PbMg2SeTe2 (Imm2), +1% uniaxial strain along [010]
functional: SCAN
calculated band gap: 1.49 eV

Ge4S2SeTe (#25)
functional: rev-vdW-DF2
remark: doubtful
mean electron mass: 0.15 m_e

LiInSe2 (LISe) (#140)
functional: DFT-r2SCAN
volume: 24.0 Å³/atom

NaLaTe2 (#166)
functional: DFT-PBEsol
lowest optical phonon at the zone centre (negative if imaginary): 89.57 cm⁻¹
mean electronic relative permittivity: 7.426
long-wavelength refractive index (mean over directions): 2.725
birefringence (extraordinary less ordinary index): -0.335

Pd3IrPt2Ge3 (#6), (010)-plane biaxial strain: +3%, cell clamped out of plane
functional: DFT-r2SCAN
mean distance to the nearest neighbour: 2.534 Å
shortest distance from Pd to its first shell of neighbours: 2.517 Å
longest distance from Pd to its first shell of neighbours: 3.265 Å

TiN (titanium mononitride)
functional: DFT (LDA)
density of states within about 0.2 eV of the Fermi level: 0.405 states/eV per atom
mean Fermi velocity: 7.289 10⁵ m/s

Al8P3As2Sb3 (#156)
functional: PET-MAD-S 1.6 (machine-learned potential)
shear modulus (Hill average): 35.76 GPa
Young's modulus (Hill average): 90.66 GPa
elastic constant C11: 113.2 GPa
elastic constant C12: 44.11 GPa
elastic constant C13: 32.46 GPa
elastic constant C33: 141.7 GPa

In4Ga2P3As3 (#8), +1.5% isotropic strain within the (001) plane
functional: DFT (LDA)
longest distance from As to its first shell of neighbours: 2.612 Å
strain normal to the (001) plane: -0.935 %

rutile titania
functional: DFT-r2SCAN
remark: without LO-TO splitting
top optical phonon: 812 cm-1
measured: highest zone-centre phonon = 826 cm⁻¹ (rutile, Raman-active B2g mode)

Mg2Cd2ZnHgTe6 (#5), +1% isotropic strain within the (100) plane
functional: DFT-r2SCAN
longest distance from Cd to its first shell of neighbours: 2.844 Å
strain normal to the (100) plane: -1.310 %

Ta3SnS6 (P63/mcm)
functional: DFT-PBE
density of states within about 0.4 eV of the Fermi level: 0.267 states/eV per atom

ZrS2 (zirconium(IV) sulfide) (#29)
functional: DFT-PBE
remark: doubtful: it includes the strain energy of another functional's geometry
energy of formation: -1.46 eV/atom
measured: ZrS2 (P-3m1): formation enthalpy = -135.3 kcal/mol (298 K)

Ti4Al2CP (#164)
functional: MACE-MPA-0 (machine-learned potential)
elastic constant C44: 103.5 GPa

C15 ScIr2 (#227)
functional: revPBE
density of states within about 0.2 eV of the Fermi level: 0.665 states/eV per atom

Sc2In (#194)
functional: DFT (LDA)
density of states within about 0.2 eV of the Fermi level: 1.508 states/eV per atom

Pb6PAs3 (R-3m), +1.5% biaxial strain in the (0001) plane
functional: rev-vdW-DF2
remark: doubtful: the k-mesh, or the interpolation on it, may be too coarse
density of states at the Fermi level: 0.184 states/eV per atom

Cd5ZnS5Se (#3)
functional: SevenNet-l3i5 (machine-learned potential)
volume: 25.7 Å³/atom

Ni3Cu (#65)
functional: SevenNet-0 (machine-learned potential)
volume: 11.1 Å³/atom

SrCuOS (#6), -3% uniaxial deformation along [100]
functional: MACE-MPA-0 (machine-learned potential)
energy relative to the unstrained cell: 2.815 meV/atom
uniaxial stress, positive in tension: -1.585 GPa

Hf2TiSe6, 2D form, uniaxial strain εyy = -2%, y in-plane and ⊥ shortest lattice vector
functional: DFT-PBEsol
mean distance to the nearest neighbour: 2.576 Å
height between the outermost atoms: 3.156 Å
shortest distance from Se to its first shell of neighbours: 2.557 Å
longest distance from Se to its first shell of neighbours: 2.646 Å
transverse strain in the plane: 0.397 %

Ba3Hf2SnO9 (P-3m1)
functional: DFT-PBE
hole mass (harmonic mean over directions): 1.131 m_e

ordered In0.5Ga0.5N (#156)
functional: DFT (LDA)
remark: without LO-TO splitting
top optical phonon: 663 cm-1

SnGeSiN4 (Cm), +1% biaxial strain in the (001) plane, other dimensions held
functional: DFT-PBEsol
mean distance to the nearest neighbour: 1.915 Å
shortest distance from N to its first shell of neighbours: 1.782 Å
longest distance from N to its first shell of neighbours: 2.148 Å

Fe4Co3Ni (#139), +2.4% isotropic strain within the (100) plane
functional: DFT-PBE
net moment: 2.15 μB/atom